| Formula | Symmetry | Case | Functional | Remark | Result |
|---|---|---|---|---|---|
| cubic Sr₃FeO | Pm-3m, no. 221 | - | r2SCAN | doubtful: the run may have ended in a false, metastable or unconverged electronic or spin state | highest zone-centre vibration of the computed cell 237.7 cm⁻¹ |
| trigonal Cs₄SnPb₃Sb₄ | P3m1, no. 156 | - | HSE06 | - | highest zone-centre vibration of the computed cell 153.1 cm⁻¹; energy of mixing from CsSnSb and CsPbSb in the P3m1 structure 0.763 meV/atom |
| Fr2NaGaClF5 | I4mm | - | r2SCAN | - | highest zone-centre vibration of the computed cell 482.2 cm⁻¹ |
| rhombohedral Zn₂Al₃GaO₈ | R-3m, no. 166 | - | r2SCAN | - | highest zone-centre vibration of the computed cell 760.2 cm⁻¹; energy of mixing from ZnGa2O4 and ZnAl2O4 in the Fd-3m structure 5.583 meV/atom |
| monoclinic Au₂Ag₈InSb | C2/m, no. 12 | - | HSE06 | - | highest zone-centre vibration of the computed cell 150.0 cm⁻¹ |
| orthorhombic AgHg₂BSe₃S | Pmn2₁, no. 31 | - | HSE06 | - | highest zone-centre vibration of the computed cell 654.4 cm⁻¹; energy of mixing from AgHg2BS4 and AgHg2BSe4 in the Pmn21 structure -5.044 meV/atom |
| HfTiZr2S6Se2 | Cm | - | HSE06+D3 | - | highest zone-centre vibration of the computed cell 347.0 cm⁻¹ |
| monoclinic Fe₄CoNi | P2/m, no. 10 | - | MEAM (force field) | - | highest zone-centre vibration of the computed cell 295.0 cm⁻¹ |
| Sc4AlIn3O12 | P-1 | - | r2SCAN | - | highest zone-centre vibration of the computed cell 677.2 cm⁻¹ |
| orthorhombic HfIrCoIn | Imm2, no. 44 | - | PET-OMat-S (machine-learned potential) | - | highest zone-centre vibration of the computed cell 186.4 cm⁻¹ |
| cubic Zn₃HgS₄ | P-43m, no. 215 | - | r2SCAN | - | highest zone-centre vibration of the computed cell 318.4 cm⁻¹ |
| monoclinic SiGeO₄ | Cc, no. 9 | - | PBEsol | - | highest zone-centre vibration of the computed cell 1083 cm⁻¹; energy of mixing from GeO2 and SiO2 in the Ama2 structure 12.44 meV/atom |
| η-Mn₃N₂ | - | under uniaxial strain of -2.4% in the [001] direction | PET-OMat-S (machine-learned potential) | - | highest zone-centre vibration of the computed cell 588.6 cm⁻¹ |
| CsRbMgCdP2 | Pmm2 | - | PBEsol | - | highest zone-centre vibration of the computed cell 294.0 cm⁻¹; energy of mixing from CsRbMg2P2 and CsRbCd2P2 in the P4mm structure -11.29 meV/atom |
| orthorhombic SrCaTi₂O₆ | Imm2, no. 44 | - | PBEsol | - | highest zone-centre vibration of the computed cell 814.7 cm⁻¹ |
| tetragonal NaZn₂GaO₄ | I-42m, no. 121 | - | HSE06 | - | highest zone-centre vibration of the computed cell 660.5 cm⁻¹ |
| monoclinic Sn₂Sb₂Te₃Se₂ | Cm, no. 8 | - | PBEsol | doubtful: differences from other cells or methods may come from unequal k-meshes, smearings or other settings | highest zone-centre vibration of the computed cell 149.7 cm⁻¹ |
| monoclinic MgGeSbAsO₈ | Cm, no. 8 | - | HSE06 | - | highest zone-centre vibration of the computed cell 948.2 cm⁻¹; energy of mixing from MgGeSb2O8 and MgGeAs2O8 in the C2/m structure 17.56 meV/atom |
| Be3SO2 | Cmc21 | - | PBEsol | - | highest zone-centre vibration of the computed cell 753.5 cm⁻¹; energy of mixing from BeO and BeS in the P63mc structure 182.4 meV/atom; shear modulus (Hill average) 101.5 GPa; Young's modulus (Hill average) 251.9 GPa; Poisson's ratio (Hill average) 0.241; longitudinal speed of sound in a polycrystal 10.27 km/s |
| monoclinic Cs₂HfCl₂I₄ | C2/m, no. 12 | - | PBEsol | - | highest zone-centre vibration of the computed cell 289.5 cm⁻¹ |
| triclinic YScS₄ | P-1, no. 2 | - | PBEsol | - | highest zone-centre vibration of the computed cell 507.8 cm⁻¹; energy of mixing from YS2 and ScS2 in the C2/m structure 12.71 meV/atom |
| tetragonal BaSrO₂ | P4/mmm, no. 123 | - | PBEsol | - | highest zone-centre vibration of the computed cell 274.0 cm⁻¹ |
| InPbSb | P3m1 | - | MACE-MPA-0 (machine-learned potential) | - | highest zone-centre vibration of the computed cell 106.0 cm⁻¹ |
| cubic Cs₂NaAsCl₆ | Fm-3m, no. 225 | - | PBEsol | - | highest zone-centre vibration of the computed cell 278.8 cm⁻¹ |
| monoclinic LaSO₃Cl | P2₁/m, no. 11 | - | r2SCAN+D3(BJ)-ATM | - | highest zone-centre vibration of the computed cell 1013 cm⁻¹ |
| Li2TeS | Cm | - | PBEsol | doubtful: it relaxed to a cell whose proportions differ from the given one's by over 8% | highest zone-centre vibration of the computed cell 396.8 cm⁻¹; energy of mixing from LiS and LiTe in the P-1 structure 35.98 meV/atom |
| monoclinic K₂LiScI₅Br | Cm, no. 8 | - | r2SCAN | - | highest zone-centre vibration of the computed cell 235.0 cm⁻¹; energy of mixing from K2LiScBr6 and K2LiScI6 in the I4/m structure 2.456 meV/atom |
| monoclinic Mg₄PdAu₃Al₂ | C2, no. 5 | - | r2SCAN | doubtful: the k-mesh, or the interpolation on it, may be too coarse | highest zone-centre vibration of the computed cell 364.9 cm⁻¹ |
| orthorhombic MgZn₃STe₃ | Pmm2, no. 25 | - | r2SCAN | - | highest zone-centre vibration of the computed cell 326.1 cm⁻¹; energy of mixing from Mg4STe3 and Zn4STe3 in the Pmm2 structure -19.22 meV/atom |
| Cd2VO4 | C2/m | - | HSE06 | - | highest zone-centre vibration of the computed cell 726.1 cm⁻¹; largest spin moment on one atom 0.866 μB |
| orthorhombic Cs₂NaInBr₃Cl₃ | Fmm2, no. 42 | - | PBEsol | - | highest zone-centre vibration of the computed cell 254.6 cm⁻¹ |
| triclinic Sn₂Ge₂Te₇Se | P1, no. 1 | - | PBEsol | - | highest zone-centre vibration of the computed cell 257.2 cm⁻¹; energy of mixing from SnGeSe4 and SnGeTe4 in the P-42c structure 0.639 meV/atom |